Computed values

At the r²SCAN ΔSCF on r²SCAN+rVV10 geometries level, a surface Hf atom (bonded to 6 O, and to O of the adsorbate; 1.9 Å below the adsorbate-free surface's top heavy atom) beside intact adsorbed RuO4 on hydroxylated m-HfO<sub>2</sub>(-111) with 2.3 terminal OH, 2.3 bridging OH and 2.3 H<sub>2</sub>O per nm² (areal coverage of 0.76 per square nanometer) (remark: its lab check passed, but had no case like this; a bond of the surface opens; less sure for a transition metal in a compound) shows a ΔBE(Hf 4f7/2) vs. the substrate peak of 0.09 eV, a Hf 4f7/2 BE shift from the substrate line (initial-state part only) of 0.02 eV and a final-state component of the Hf 4f7/2 CLS (referenced to the substrate line) of 0.07 eV.